Relaxed structures from a DFT study of B on Si's site at the Si core of the Frank partial of vacancy type in SiC (P63mc)

They can include metastable forms and reference structures, such as a clean host or a free molecule. Learned potentials proposed many of the starting structures, and made any amorphous part.

The defect in the perfect supercell (BC384Si383, net moment 1 μB), relaxed in r2SCAN:
768
Lattice="15.992 -20.1532 0 15.992 20.1532 0 0 0 12.3107" pbc="T T T"
C 21.323 -13.228 -0.001
C 8.886 -10.701 0
C 19.546 -10.704 -0.001
Si 10.663 -10.079 -0.001
Si 15.993 -10.08 -0.001
Si 21.323 -10.079 -0.001
C 10.662 -8.19 0
C 15.993 -8.191 -0.001
C 21.324 -8.189 -0.001
Si 7.108 -7.557 0
Si 12.439 -7.559 -0.001
Si 17.77 -7.559 -0.001
Si 23.101 -7.557 -0.001
C 7.107 -5.662 0.001
C 12.439 -5.663 0
C 17.77 -5.664 -0.001
C 23.102 -5.662 -0.001
Si 5.33 -5.037 0.002
Si 10.662 -5.039 0
Si 15.993 -5.04 -0.001
Si 21.325 -5.039 -0.001
Si 26.657 -5.036 0
C 10.661 -3.15 0
C 15.993 -3.151 0
C 21.325 -3.15 -0.001
C 5.329 -3.149 0.002
C 26.659 -3.148 -0.001
Si 3.551 -2.516 0.004
Si 8.884 -2.519 0.001
Si 14.216 -2.52 0
Si 19.548 -2.52 -0.001
Si 24.882 -2.518 -0.001
C 3.552 -0.622 0.001
C 8.884 -0.624 0
C 14.216 -0.625 0
C 19.548 -0.625 -0.001
Si 5.329 0 -0.001
Si 10.661 -0.001 0
Si 15.993 -0.001 0
Si 21.326 -0.001 -0.001
Si 26.663 0.001 -0.001
C 5.33 1.888 -0.001
C 10.661 1.888 0
C 15.993 1.888 0
C 21.324 1.888 -0.001
Si 7.107 2.519 0
Si 12.438 2.519 0
Si 17.77 2.519 -0.001
C 7.107 4.414 -0.001
C 12.438 4.414 0
C 17.77 4.414 -0.001
Si 10.662 5.038 0
Si 15.993 5.038 0
Si 21.324 5.038 -0.001
C 10.662 6.927 0
C 15.993 6.927 0
C 21.323 6.927 -0.001
Si 8.885 7.558 -0.001
Si 14.216 7.558 0
Si 19.547 7.558 0
Si 24.878 7.557 -0.001
C 8.886 9.453 -0.001
C 14.216 9.454 0
C 19.547 9.453 0
Si 10.663 10.078 0
Si 15.993 10.077 0.001
Si 21.323 10.077 0
C 10.664 11.967 0
C 15.993 11.966 0.002
C 21.323 11.966 0
Si 12.441 12.6 0.001
Si 17.77 12.597 0.001
C 12.442 14.496 0.001
C 17.77 14.49 0.003
Si 15.995 15.114 0.005
C 15.999 16.998 0.012
Si 15.108 -17.675 1.511
C 15.109 -15.765 1.526
Si 13.333 -15.126 1.534
Si 18.652 -15.127 1.534
C 13.33 -13.234 1.536
C 18.656 -13.235 1.535
Si 11.553 -12.599 1.537
Si 16.881 -12.601 1.536
C 11.552 -10.704 1.538
C 16.881 -10.705 1.537
C 22.212 -10.702 1.538
Si 7.997 -10.077 1.538
Si 13.328 -10.079 1.538
Si 18.658 -10.08 1.537
C 7.997 -8.188 1.539
C 13.328 -8.19 1.538
C 18.658 -8.19 1.538
C 23.99 -8.188 1.538
Si 9.774 -7.558 1.539
Si 15.105 -7.559 1.538
Si 20.435 -7.559 1.538
Si 25.767 -7.555 1.538
C 9.773 -5.663 1.539
C 15.105 -5.664 1.538
C 20.436 -5.663 1.538
C 25.768 -5.661 1.538
Si 7.996 -5.039 1.54
Si 13.328 -5.04 1.538
Si 18.659 -5.04 1.538
Si 23.991 -5.038 1.538
C 2.672 -3.159 1.542
C 7.996 -3.15 1.54
C 13.327 -3.151 1.539
C 18.659 -3.151 1.538
C 23.992 -3.149 1.537
C 29.333 -3.13 1.528
Si 6.219 -2.519 1.541
Si 11.55 -2.519 1.539
Si 16.882 -2.52 1.538
Si 22.215 -2.519 1.538
Si 27.554 -2.513 1.534
C 6.218 -0.624 1.539
C 11.55 -0.624 1.539
C 16.882 -0.625 1.538
C 22.216 -0.624 1.538
C 27.572 -0.62 1.525
Si 2.676 0.008 1.532
Si 7.996 0 1.539
Si 13.327 -0.001 1.539
Si 18.659 -0.001 1.538
Si 23.994 0 1.536
Si 29.363 0.01 1.513
C 2.663 1.887 1.535
C 7.995 1.888 1.538
C 13.327 1.888 1.539
C 18.659 1.888 1.538
C 23.99 1.888 1.537
C 29.317 1.89 1.534
Si 4.44 2.52 1.535
Si 9.773 2.519 1.539
Si 15.104 2.519 1.538
Si 20.436 2.519 1.538
Si 25.767 2.52 1.536
C 4.441 4.412 1.537
C 9.773 4.414 1.538
C 15.104 4.414 1.539
C 20.435 4.414 1.538
C 25.766 4.414 1.537
Si 7.996 5.038 1.538
Si 13.327 5.038 1.539
Si 18.658 5.038 1.538
Si 23.989 5.038 1.537
C 7.997 6.927 1.538
C 13.327 6.927 1.539
C 18.658 6.927 1.539
C 23.989 6.926 1.538
Si 6.22 7.557 1.538
Si 11.551 7.558 1.539
Si 16.881 7.558 1.539
Si 22.212 7.558 1.538
C 11.551 9.453 1.539
C 16.881 9.453 1.54
C 22.212 9.453 1.539
Si 7.997 10.077 1.538
Si 13.328 10.078 1.539
Si 18.658 10.076 1.54
C 13.328 11.966 1.539
C 18.659 11.965 1.54
Si 15.105 12.597 1.54
Si 20.436 12.595 1.54
C 15.106 14.491 1.542
C 20.437 14.488 1.541
Si 13.334 15.127 1.534
Si 18.661 15.109 1.541
Si 16.885 17.618 1.547
C 0.954 -0.674 1.655
C 15.991 -18.266 3.073
Si 17.768 -17.639 3.074
C 17.769 -15.745 3.076
Si 15.992 -15.127 3.069
C 10.663 -13.228 3.076
C 15.992 -13.235 3.073
C 21.323 -13.228 3.076
Si 14.216 -12.6 3.075
Si 19.545 -12.6 3.074
C 8.885 -10.701 3.077
C 14.216 -10.704 3.076
C 19.546 -10.704 3.075
Si 10.663 -10.078 3.077
Si 15.993 -10.08 3.076
Si 21.323 -10.079 3.076
C 10.662 -8.189 3.077
C 15.993 -8.191 3.077
C 21.324 -8.189 3.077
Si 7.109 -7.558 3.078
Si 12.439 -7.559 3.077
Si 17.77 -7.559 3.077
Si 23.101 -7.557 3.077
C 7.109 -5.663 3.079
C 12.439 -5.663 3.077
C 17.77 -5.664 3.077
C 23.102 -5.662 3.077
Si 5.332 -5.04 3.079
Si 10.662 -5.039 3.078
Si 15.993 -5.04 3.077
Si 21.325 -5.039 3.077
Si 26.658 -5.035 3.075
C 5.332 -3.151 3.08
C 10.662 -3.15 3.078
C 15.993 -3.151 3.077
C 21.325 -3.15 3.076
C 26.661 -3.146 3.073
Si 3.554 -2.522 3.08
Si 8.884 -2.519 3.079
Si 14.216 -2.52 3.078
Si 19.548 -2.52 3.077
Si 24.883 -2.518 3.075
C 3.558 -0.627 3.084
C 8.884 -0.624 3.079
C 14.216 -0.625 3.078
C 19.548 -0.625 3.077
C 24.888 -0.623 3.072
C 30.209 -0.622 3.076
Si 5.334 0.001 3.078
Si 10.661 -0.001 3.078
Si 15.993 -0.001 3.077
Si 21.326 -0.001 3.076
Si 26.669 0 3.068
Si 31.973 0.008 3.086
C 5.329 1.888 3.076
C 10.661 1.888 3.078
C 15.993 1.888 3.077
C 21.325 1.888 3.076
C 26.657 1.888 3.074
Si 7.107 2.52 3.077
Si 12.438 2.519 3.078
Si 17.77 2.519 3.077
Si 23.101 2.519 3.076
Si 28.434 2.519 3.073
C 7.107 4.414 3.077
C 12.438 4.414 3.078
C 17.77 4.414 3.077
C 23.101 4.414 3.076
C 28.433 4.413 3.074
Si 5.33 5.037 3.076
Si 10.662 5.038 3.077
Si 15.993 5.038 3.078
Si 21.324 5.038 3.077
Si 26.656 5.037 3.075
C 10.662 6.927 3.077
C 15.993 6.927 3.078
C 21.324 6.927 3.077
Si 8.885 7.558 3.077
Si 14.216 7.558 3.078
Si 19.547 7.558 3.078
Si 24.878 7.557 3.076
C 8.886 9.453 3.077
C 14.216 9.453 3.078
C 19.547 9.452 3.078
Si 10.663 10.078 3.077
Si 15.993 10.077 3.079
Si 21.324 10.076 3.078
C 10.664 11.967 3.077
C 15.993 11.965 3.08
C 21.324 11.964 3.079
Si 12.441 12.601 3.076
Si 17.77 12.595 3.08
C 12.444 14.498 3.074
C 17.77 14.489 3.081
Si 15.993 15.11 3.083
C 15.992 16.995 3.087
Si 14.22 17.638 3.077
Si 15.103 -17.633 4.611
C 15.104 -15.741 4.613
Si 13.327 -15.116 4.613
Si 18.657 -15.118 4.614
C 13.327 -13.228 4.614
C 18.657 -13.229 4.614
Si 11.551 -12.596 4.615
Si 16.88 -12.6 4.613
C 11.551 -10.702 4.616
C 16.881 -10.704 4.614
C 22.212 -10.701 4.615
Si 7.997 -10.077 4.616
Si 13.328 -10.079 4.615
Si 18.658 -10.08 4.615
C 7.997 -8.189 4.617
C 13.328 -8.19 4.616
C 18.659 -8.191 4.615
C 23.99 -8.188 4.616
Si 9.774 -7.558 4.616
Si 15.105 -7.559 4.616
Si 20.436 -7.558 4.616
Si 25.767 -7.555 4.616
C 9.774 -5.663 4.617
C 15.104 -5.664 4.616
C 20.436 -5.663 4.616
C 25.769 -5.66 4.615
Si 7.997 -5.039 4.617
Si 13.327 -5.04 4.616
Si 18.659 -5.04 4.616
Si 23.991 -5.038 4.615
C 2.666 -3.151 4.62
C 7.996 -3.15 4.618
C 13.327 -3.151 4.617
C 18.659 -3.151 4.616
C 23.993 -3.149 4.614
C 29.322 -3.148 4.616
Si 6.219 -2.52 4.619
Si 11.55 -2.519 4.617
Si 16.882 -2.52 4.616
Si 22.215 -2.519 4.615
Si 27.546 -2.518 4.615
C 0.889 -0.626 4.629
C 6.218 -0.625 4.619
C 11.549 -0.624 4.617
C 16.882 -0.625 4.616
C 22.217 -0.624 4.614
C 27.545 -0.623 4.614
Si 2.665 -0.001 4.62
Si 7.996 0 4.618
Si 13.327 -0.001 4.617
Si 18.66 -0.001 4.616
Si 23.995 0 4.612
Si 29.319 0.001 4.613
C 2.665 1.886 4.615
C 7.995 1.888 4.616
C 13.327 1.888 4.617
C 18.659 1.888 4.616
C 23.991 1.888 4.614
C 29.319 1.888 4.613
Si 4.441 2.518 4.615
Si 9.772 2.519 4.616
Si 15.104 2.519 4.616
Si 20.436 2.519 4.615
Si 25.767 2.519 4.613
C 4.442 4.413 4.615
C 9.773 4.414 4.616
C 15.104 4.414 4.616
C 20.435 4.414 4.616
C 25.767 4.414 4.614
Si 7.996 5.038 4.616
Si 13.327 5.038 4.616
Si 18.658 5.038 4.616
Si 23.99 5.037 4.615
C 7.996 6.927 4.616
C 13.327 6.927 4.617
C 18.658 6.927 4.617
C 23.989 6.926 4.615
Si 6.219 7.557 4.615
Si 11.55 7.558 4.616
Si 16.881 7.558 4.617
Si 22.212 7.557 4.616
C 11.551 9.453 4.616
C 16.881 9.453 4.617
C 22.212 9.452 4.617
Si 7.997 10.077 4.616
Si 13.327 10.078 4.616
Si 18.658 10.076 4.618
C 13.327 11.967 4.617
C 18.658 11.965 4.619
Si 15.105 12.596 4.619
Si 20.435 12.596 4.618
C 15.105 14.49 4.622
C 20.435 14.49 4.618
Si 13.33 15.117 4.617
Si 18.658 15.114 4.619
Si 16.881 17.631 4.622
Si 15.988 -20.151 6.166
C 15.991 -18.264 6.152
Si 17.769 -17.634 6.153
C 17.769 -15.74 6.153
Si 15.992 -15.116 6.152
C 10.662 -13.227 6.154
C 15.992 -13.228 6.153
C 21.323 -13.227 6.154
Si 14.216 -12.597 6.153
Si 19.546 -12.597 6.154
C 8.885 -10.701 6.155
C 14.216 -10.702 6.154
C 19.546 -10.702 6.154
Si 10.662 -10.077 6.155
Si 15.993 -10.079 6.154
Si 21.323 -10.078 6.154
C 10.662 -8.189 6.155
C 15.993 -8.19 6.154
C 21.324 -8.189 6.154
Si 7.108 -7.557 6.156
Si 12.439 -7.558 6.155
Si 17.77 -7.559 6.154
Si 23.102 -7.557 6.155
C 7.108 -5.662 6.156
C 12.439 -5.663 6.155
C 17.77 -5.664 6.155
C 23.103 -5.662 6.154
Si 5.331 -5.038 6.157
Si 10.662 -5.039 6.156
Si 15.993 -5.04 6.155
Si 21.325 -5.039 6.154
Si 26.656 -5.037 6.155
C 10.661 -3.15 6.156
C 15.993 -3.151 6.155
C 21.326 -3.15 6.154
C 5.33 -3.15 6.158
C 26.657 -3.148 6.154
Si 3.553 -2.519 6.16
Si 8.883 -2.519 6.157
Si 14.216 -2.52 6.155
Si 19.549 -2.519 6.154
Si 24.88 -2.518 6.154
C 3.551 -0.624 6.161
C 8.881 -0.624 6.158
C 14.216 -0.625 6.155
C 19.549 -0.625 6.154
C 24.88 -0.624 6.153
C 30.207 -0.623 6.154
Si 5.328 0 6.158
Si 10.66 -0.001 6.156
Si 15.993 -0.001 6.155
Si 21.327 -0.001 6.154
Si 26.655 0 6.152
C 5.329 1.888 6.155
C 10.661 1.888 6.155
C 15.993 1.888 6.155
C 21.325 1.888 6.154
C 26.655 1.889 6.152
Si 7.106 2.519 6.155
Si 12.438 2.519 6.155
Si 17.77 2.519 6.155
Si 23.102 2.519 6.153
Si 28.431 2.52 6.151
C 7.107 4.414 6.155
C 12.438 4.414 6.155
C 17.77 4.414 6.155
C 23.101 4.414 6.154
C 28.431 4.414 6.152
Si 5.33 5.037 6.154
Si 10.661 5.038 6.155
Si 15.993 5.038 6.155
Si 21.324 5.038 6.154
Si 26.654 5.038 6.153
C 10.662 6.927 6.155
C 15.993 6.927 6.156
C 21.324 6.927 6.155
Si 8.885 7.558 6.155
Si 14.216 7.559 6.155
Si 19.547 7.558 6.155
Si 24.877 7.558 6.154
C 8.886 9.453 6.155
C 14.216 9.454 6.156
C 19.547 9.453 6.156
Si 10.662 10.078 6.155
Si 15.993 10.077 6.157
Si 21.323 10.076 6.156
C 10.663 11.967 6.155
C 15.993 11.966 6.158
C 21.323 11.965 6.157
Si 12.44 12.598 6.156
Si 17.77 12.597 6.157
C 12.441 14.493 6.156
C 17.77 14.492 6.158
Si 15.993 15.116 6.16
C 15.994 17.005 6.163
Si 14.217 17.636 6.156
Si 15.102 -17.631 7.689
C 15.103 -15.738 7.691
Si 13.327 -15.115 7.691
Si 18.657 -15.117 7.692
C 13.327 -13.227 7.692
C 18.657 -13.228 7.693
Si 11.55 -12.596 7.693
Si 16.881 -12.598 7.693
C 11.551 -10.701 7.693
C 16.881 -10.703 7.693
C 22.212 -10.701 7.693
Si 7.997 -10.077 7.694
Si 13.328 -10.078 7.693
Si 18.658 -10.08 7.693
C 7.996 -8.188 7.695
C 13.328 -8.189 7.694
C 18.659 -8.19 7.693
C 23.99 -8.188 7.694
Si 9.773 -7.557 7.694
Si 15.105 -7.559 7.693
Si 20.436 -7.558 7.693
Si 25.767 -7.556 7.694
C 9.773 -5.662 7.695
C 15.105 -5.664 7.694
C 20.436 -5.663 7.693
C 25.768 -5.661 7.695
Si 7.995 -5.038 7.695
Si 13.328 -5.04 7.694
Si 18.659 -5.04 7.693
Si 23.991 -5.038 7.694
C 13.327 -3.151 7.694
C 18.66 -3.151 7.693
C 2.664 -3.148 7.699
C 7.994 -3.149 7.696
C 23.992 -3.149 7.694
C 29.321 -3.147 7.695
Si 6.215 -2.518 7.698
Si 11.55 -2.519 7.695
Si 16.882 -2.52 7.694
Si 22.215 -2.519 7.694
Si 27.544 -2.517 7.694
C 0.887 -0.623 7.712
C 6.21 -0.623 7.701
C 11.55 -0.624 7.695
C 16.882 -0.625 7.694
C 22.216 -0.624 7.694
C 27.543 -0.623 7.692
Si 2.662 0.001 7.701
Si 7.991 -0.001 7.697
Si 13.327 -0.001 7.694
Si 18.66 -0.001 7.693
Si 23.993 0 7.693
Si 29.317 0.003 7.69
C 2.664 1.889 7.692
C 7.994 1.888 7.695
C 13.327 1.888 7.694
C 18.659 1.888 7.693
C 23.99 1.888 7.693
C 29.318 1.89 7.69
Si 4.441 2.519 7.694
Si 9.772 2.519 7.694
Si 15.104 2.519 7.694
Si 20.436 2.519 7.693
Si 25.766 2.519 7.692
C 4.442 4.413 7.693
C 9.772 4.414 7.694
C 15.104 4.414 7.694
C 20.435 4.414 7.693
C 25.766 4.414 7.692
Si 7.995 5.038 7.694
Si 13.327 5.038 7.694
Si 18.658 5.038 7.694
Si 23.989 5.038 7.693
C 7.996 6.927 7.694
C 13.327 6.927 7.694
C 18.658 6.927 7.694
C 23.989 6.927 7.693
Si 6.219 7.557 7.693
Si 11.55 7.559 7.694
Si 16.881 7.558 7.695
Si 22.212 7.558 7.694
C 11.551 9.454 7.694
C 16.881 9.453 7.695
C 22.212 9.453 7.695
Si 7.997 10.077 7.694
Si 13.328 10.079 7.695
Si 18.658 10.077 7.695
C 13.328 11.968 7.695
C 18.658 11.967 7.696
Si 15.105 12.6 7.697
Si 20.435 12.597 7.696
C 15.106 14.496 7.7
C 20.434 14.492 7.696
Si 13.329 15.118 7.696
Si 18.657 15.117 7.697
Si 16.88 17.636 7.704
Si 15.982 -20.144 9.248
C 15.99 -18.261 9.226
Si 17.768 -17.634 9.23
C 17.769 -15.742 9.229
Si 15.993 -15.121 9.231
C 10.662 -13.227 9.231
C 15.992 -13.231 9.232
C 21.323 -13.228 9.232
Si 14.216 -12.598 9.231
Si 19.545 -12.6 9.233
C 8.885 -10.701 9.233
C 14.216 -10.703 9.232
C 19.546 -10.704 9.233
Si 10.662 -10.078 9.232
Si 15.993 -10.079 9.232
Si 21.323 -10.078 9.232
C 10.662 -8.189 9.233
C 15.993 -8.19 9.232
C 21.324 -8.189 9.232
Si 7.107 -7.556 9.234
Si 12.439 -7.558 9.233
Si 17.77 -7.559 9.232
Si 23.101 -7.557 9.232
C 7.106 -5.661 9.234
C 12.439 -5.663 9.233
C 17.77 -5.664 9.232
C 23.102 -5.662 9.232
Si 5.328 -5.035 9.235
Si 10.662 -5.039 9.233
Si 15.993 -5.04 9.232
Si 21.325 -5.039 9.232
Si 26.657 -5.036 9.234
C 10.661 -3.15 9.233
C 15.993 -3.151 9.232
C 21.325 -3.15 9.232
C 5.325 -3.147 9.237
C 26.659 -3.147 9.235
Si 3.545 -2.513 9.241
Si 8.884 -2.519 9.234
Si 14.216 -2.52 9.233
Si 19.548 -2.52 9.232
Si 24.882 -2.518 9.234
C 8.883 -0.624 9.234
C 14.216 -0.625 9.233
C 19.548 -0.625 9.232
C 24.884 -0.623 9.234
C 30.205 -0.619 9.226
Si 5.316 0 9.242
Si 10.661 -0.001 9.233
Si 15.993 -0.001 9.232
Si 21.326 -0.001 9.232
Si 26.662 0.001 9.234
C 5.327 1.888 9.234
C 10.661 1.888 9.233
C 15.993 1.888 9.232
C 21.324 1.888 9.232
C 26.655 1.889 9.231
Si 7.105 2.518 9.233
Si 12.438 2.519 9.233
Si 17.77 2.519 9.232
Si 23.101 2.519 9.232
Si 28.429 2.522 9.228
C 7.106 4.413 9.233
C 12.438 4.414 9.233
C 17.77 4.414 9.232
C 23.101 4.414 9.232
C 28.431 4.415 9.23
Si 5.329 5.037 9.233
Si 10.661 5.038 9.233
Si 15.993 5.038 9.233
Si 21.323 5.038 9.232
Si 26.654 5.038 9.231
C 10.662 6.927 9.233
C 15.993 6.927 9.233
C 21.323 6.927 9.233
Si 8.885 7.558 9.232
Si 14.216 7.559 9.233
Si 19.547 7.558 9.233
Si 24.877 7.558 9.232
C 8.886 9.453 9.232
C 14.216 9.454 9.233
C 19.547 9.453 9.234
Si 10.663 10.078 9.233
Si 15.993 10.078 9.234
Si 21.323 10.078 9.234
C 10.664 11.967 9.233
C 15.993 11.967 9.235
C 21.322 11.967 9.235
Si 12.441 12.6 9.235
Si 17.769 12.6 9.236
C 12.443 14.496 9.237
C 17.769 14.496 9.237
Si 15.994 15.125 9.241
C 15.993 17.017 9.247
Si 14.216 17.641 9.232
C 3.528 -0.62 9.251
Si 15.103 -17.648 10.768
C 15.106 -15.75 10.773
Si 13.328 -15.12 10.77
Si 18.652 -15.126 10.773
C 13.329 -13.231 10.77
C 18.656 -13.234 10.772
Si 11.551 -12.598 10.77
Si 16.881 -12.6 10.771
C 11.551 -10.702 10.771
C 16.881 -10.704 10.771
C 22.212 -10.701 10.771
Si 7.997 -10.077 10.772
Si 13.328 -10.079 10.771
Si 18.658 -10.08 10.771
C 7.997 -8.188 10.772
C 13.328 -8.19 10.771
C 18.659 -8.19 10.771
C 23.99 -8.188 10.771
Si 9.774 -7.558 10.772
Si 15.105 -7.559 10.771
Si 20.435 -7.558 10.771
Si 25.767 -7.556 10.772
C 9.773 -5.663 10.772
C 15.105 -5.664 10.771
C 20.436 -5.663 10.771
C 25.768 -5.661 10.772
Si 7.996 -5.038 10.773
Si 13.328 -5.04 10.771
Si 18.659 -5.04 10.771
Si 23.991 -5.038 10.771
C 13.327 -3.151 10.772
C 18.659 -3.151 10.771
C 2.65 -3.13 10.778
C 7.995 -3.15 10.773
C 23.992 -3.149 10.771
C 29.331 -3.136 10.778
Si 6.217 -2.518 10.774
Si 11.55 -2.519 10.772
Si 16.882 -2.52 10.771
Si 22.214 -2.519 10.771
Si 27.551 -2.516 10.775
C 6.217 -0.624 10.773
C 11.55 -0.624 10.772
C 16.882 -0.625 10.771
C 22.215 -0.624 10.771
C 27.559 -0.622 10.777
Si 2.623 0.01 10.797
Si 7.994 0 10.772
Si 13.327 -0.001 10.772
Si 18.659 -0.001 10.771
Si 23.993 0 10.771
Si 29.338 0.009 10.77
C 2.664 1.89 10.768
C 7.995 1.888 10.772
C 13.327 1.888 10.771
C 18.659 1.888 10.771
C 23.99 1.888 10.77
C 29.317 1.892 10.765
Si 4.439 2.518 10.772
Si 9.772 2.519 10.772
Si 15.104 2.519 10.771
Si 20.436 2.519 10.771
Si 25.766 2.52 10.77
C 4.44 4.412 10.772
C 9.773 4.414 10.771
C 15.104 4.414 10.771
C 20.435 4.414 10.771
C 25.766 4.414 10.77
Si 7.996 5.038 10.771
Si 13.327 5.038 10.772
Si 18.658 5.038 10.771
Si 23.989 5.038 10.77
C 7.997 6.927 10.771
C 13.327 6.927 10.772
C 18.658 6.927 10.772
C 23.989 6.927 10.771
Si 6.22 7.557 10.771
Si 11.551 7.559 10.772
Si 16.881 7.558 10.772
Si 22.212 7.558 10.771
C 11.551 9.454 10.772
C 16.881 9.453 10.773
C 22.212 9.453 10.772
Si 7.997 10.076 10.771
Si 13.328 10.078 10.772
Si 18.658 10.077 10.772
C 13.329 11.968 10.773
C 18.658 11.966 10.773
Si 15.105 12.599 10.774
Si 20.433 12.6 10.773
C 15.107 14.495 10.776
C 20.429 14.498 10.774
Si 13.333 15.125 10.776
Si 18.65 15.127 10.776
Si 16.859 17.675 10.802
C 0.808 -0.565 10.878
B 31.826 0.123 12.035
C 15.981 -18.397 12.29
Si 17.745 -17.675 12.3
C 17.757 -15.765 12.308
Si 15.992 -15.123 12.308
C 10.663 -13.228 12.309
C 15.992 -13.233 12.308
Si 14.217 -12.6 12.309
Si 19.545 -12.6 12.309
C 14.216 -10.704 12.309
C 24.884 -0.623 12.309
C 30.341 -0.565 12.293
C 26.655 1.889 12.307
Si 23.101 2.519 12.309
Si 28.43 2.519 12.307
C 23.101 4.414 12.309
C 28.43 4.412 12.307
Si 5.33 5.037 12.309
Si 26.654 5.037 12.308
Si 14.252 17.675 12.306
